Computed values

[ωB97M-V/SMD//B3LYP-D4 with 12 explicit outer waters and a learned potential's vibrations] aqueous conversion of [Cd(C3H3O4)(H2O)5]⁺ (octahedral, singlet, ligand bound by 1 carboxyl O, protonated at carboxyl O) to [Cd(C3H3O4)(H2O)6]⁺ (pentagonal bipyramidal, singlet, ligand bound by 1 carboxyl O, protonated at carboxyl O), balanced by liquid water; ligand, in any protonation state: malonate (remark: not checked against measurements; unsure by about 10 kJ/mol): standard Gibbs energy difference (products − reactants) at 25 °C = 5.0 kJ/mol
[PBE0-D3(BJ)/SMD//B3LYP-D4 with no outer waters] aqueous conversion of [Sn(C2H3N3)2(H2O)3]²⁺ (roughly square pyramidal, singlet, ligand bound by 2 ring N, protonated at ring N ×2) to [Sn(C2H3N3)2(H2O)2]²⁺ (seesaw, singlet, ligand bound by 2 ring N, protonated at ring N ×2), balanced by liquid water; ligand, in any protonation state: 1,2,4-triazole (remark: not checked against measurements): standard Gibbs energy difference (products − reactants) at 25 °C = -8.2 kJ/mol
[PBE0-D3(BJ)/SMD//B3LYP-D4 with no outer waters] aqueous conversion of [Ge(C9H6NO)(OH)3] (trigonal bipyramidal, singlet, ligand bound by 1 phenolic O and 1 ring N) to [Ge(C9H6NO)(OH)3(H2O)] (octahedral, singlet, ligand bound by 1 phenolic O and 1 ring N), balanced by liquid water; ligand, in any protonation state: 8-hydroxyquinolinate (remark: not checked against measurements): standard Gibbs energy difference (products − reactants) at 25 °C = 20.5 kJ/mol
[LC-ωPBE-D3(BJ)/SMD//B3LYP-D4 with no outer waters] aqueous conversion of [Ce(C4H5NO4)(H2O)6]⁺ (tricapped trigonal prismatic, doublet, ligand bound by 1 amine N and 2 carboxyl O) to [Ce(C4H6NO4)(OH)(H2O)5]⁺ (square antiprismatic, doublet, ligand bound by 2 carboxyl O, protonated at amine N), balanced by liquid water; ligand, in any protonation state: iminodiacetate (remark: not checked against measurements; a structure keeps a stray imaginary mode): standard Gibbs energy difference (products − reactants) at 25 °C = 32.5 kJ/mol
[LC-ωPBE-D3(BJ)/SMD//B3LYP-D4 with no outer waters] aqueous conversion of [Y(C3H2O4)2(H2O)5]⁻ (square antiprismatic, singlet, ligand bound by 3 carboxyl O) to [Y(C3H2O4)2(H2O)4]⁻ (dodecahedral, singlet, ligand bound by 4 carboxyl O), balanced by liquid water; ligand, in any protonation state: malonate (remark: not checked against measurements): standard Gibbs energy difference (products − reactants) at 25 °C = -7.2 kJ/mol
[PBE0-D3(BJ)/SMD//B3LYP-D4 with no outer waters] the aqueous conversion of [WCl(OH)4(H2O)]⁻ (octahedral, triplet) to [WCl(OH)4]⁻ (trigonal bipyramidal, triplet), balanced by liquid water (remark: not checked against measurements): standard Gibbs energy difference (products − reactants) at 25 °C = -6.6 kJ/mol
[ωB97M-V/SMD//B3LYP-D4 with no outer waters] aqueous conversion of [Mn(C3H2O4)(OH)(H2O)3]⁻ (trigonal bipyramidal, sextet, ligand bound by 1 carboxyl O) to [Mn(C3H2O4)(OH)(H2O)]⁻ (tetrahedral, sextet, ligand bound by 2 carboxyl O), balanced by liquid water; ligand, in any protonation state: malonate (remark: not checked against measurements): standard Gibbs energy difference (products − reactants) at 25 °C = -13.5 kJ/mol
[r²SCAN-D4/SMD//B3LYP-D4 with no outer waters] aqueous conversion of [FeCl3(OH)(H2O)]⁻ (trigonal bipyramidal, sextet) to [FeCl3(OH)]⁻ (tetrahedral, sextet), mass-balanced with liquid-phase water (remark: not checked against measurements): standard Gibbs energy difference (products − reactants) at 25 °C = -21.1 kJ/mol
[ωB97M-V/SMD//B3LYP-D4 with no outer waters] aqueous conversion of [Mn(C6H5O2)(H2O)4]⁺ (octahedral, sextet, ligand bound by 1 phenolic O and 1 phenolic OH, protonated at coordinated phenolic O) to [Mn(C6H5O2)(H2O)3]⁺ (trigonal bipyramidal, sextet, ligand bound by 1 phenolic O and 1 phenolic OH, protonated at coordinated phenolic O), balanced by liquid water; ligand, in any protonation state: catecholate (remark: not checked against measurements): standard Gibbs energy difference (products − reactants) at 25 °C = 16.4 kJ/mol
[ωB97M-V/SMD//B3LYP-D4 with no outer waters] aqueous conversion of [WF3(OH)3]²⁻ (octahedral, triplet) to [WOF3(OH)]²⁻ (square pyramidal, singlet), mass-balanced with liquid-phase water (remark: not checked against measurements): standard Gibbs energy difference (products − reactants) at 25 °C = 66.3 kJ/mol
[r²SCAN-D4/SMD//B3LYP-D4 with no outer waters] aqueous conversion of [Cu(C3H5O3)(H2O)2] (distorted T-shaped, singlet, ligand bound by 1 carboxyl O, protonated at alcohol O) to [Cu(C3H5O3)(H2O)] (linear, singlet, ligand bound by 1 carboxyl O, protonated at alcohol O), balanced by liquid water; ligand, in any protonation state: L-lactate (remark: not checked against measurements): standard Gibbs energy difference (products − reactants) at 25 °C = -0.8 kJ/mol
[ωB97M-V/SMD//B3LYP-D4 with no outer waters] the aqueous conversion of [Y(C2H3O2)2(H2O)5]⁺ (tricapped trigonal prismatic, singlet, ligand bound by 4 carboxyl O) to [Y(C2H3O2)2(H2O)4]⁺ (dodecahedral, singlet, ligand bound by 4 carboxyl O), balanced by liquid water; ligand, in any protonation state: acetate (remark: not checked against measurements): standard Gibbs energy difference (products − reactants) at 25 °C = -0.9 kJ/mol
[r²SCAN-D4/SMD//B3LYP-D4 with no outer waters] aqueous conversion of [BaF(OH)(H2O)4] (roughly pentagonal pyramidal, singlet) to [BaF(OH)(H2O)3] (trigonal bipyramidal, singlet), mass-balanced with liquid-phase water (remark: not checked against measurements): standard Gibbs energy difference (products − reactants) at 25 °C = 9.3 kJ/mol
[ωB97M-V/SMD//B3LYP-D4 with no outer waters] the aqueous conversion of [Cr(C2H8NO)(OH)(H2O)4]³⁺ (octahedral, quartet, ligand bound by 1 alcohol OH, protonated at amine N and coordinated alcohol O) to [Cr(C2H7NO)(H2O)5]³⁺ (octahedral, quartet, ligand bound by 1 alcohol O, protonated at amine N), balanced by liquid water; ligand, in any protonation state: ethanolamine (remark: not checked against measurements): standard Gibbs energy difference (products − reactants) at 25 °C = -2.2 kJ/mol
[ωB97M-V/SMD//B3LYP-D4 with no outer waters] aqueous conversion of [Zr(C6H5O7)(OH)2(H2O)2]⁻ (capped octahedral, singlet, ligand bound by 1 alcohol O and 2 carboxyl O, protonated at carboxyl O) to [Zr(C6H6O7)(OH)3]⁻ (octahedral, singlet, ligand bound by 1 alcohol OH and 2 carboxyl O, protonated at carboxyl O and coordinated alcohol O), balanced by liquid water; ligand, in any protonation state: citrate (remark: not checked against measurements): standard Gibbs energy difference (products − reactants) at 25 °C = 1.5 kJ/mol
[r²SCAN-D4/SMD//B3LYP-D4 with no outer waters] the aqueous conversion of [Ce(H2NSO3)(H2O)8]²⁺ (tricapped trigonal prismatic, doublet, ligand bound by 1 sulfuryl O) to [Ce(H2NSO3)(H2O)7]²⁺ (tricapped trigonal prismatic, doublet, ligand bound by 1 amide N and 1 sulfuryl O), balanced by liquid water; ligand, in any protonation state: sulfamate (remark: not checked against measurements; Ce's f orbital was held fixed, which can move it by several kJ/mol): standard Gibbs energy difference (products − reactants) at 25 °C = 9.2 kJ/mol